Computed values

Formula  Space group  Functional  Colour CIELAB (L*)  Colour CIELAB (a*)  Colour CIELAB (b*)  Colour CIELAB (C*)
As1 Pu1  Fm-3m  r2SCAN+rVV10  66  -2  1  3